Calculated properties

| crystal | space group | method | bulk modulus B [GPa] |
|---|---|---|---|
| Al₂O₅SSi₂ | Cm, No. 8 | GGA-PBEsol | 135 |